First-principles data

We ran G0W0@ωB97X-D3(BJ)//ωB97X-D3(BJ) on gaseous GeMe2(NH2) (name: amidodimethylgermanium) (remark: not checked against measurements) and found that its binding energy of occupied level 13 counted down from the HOMO, degenerate levels counted once is 22.1 eV, its binding energy of occupied level 14 counted down from the HOMO, degenerate levels counted once is 22.6 eV and its binding energy of occupied level 15 counted down from the HOMO, degenerate levels counted once is 26.2 eV.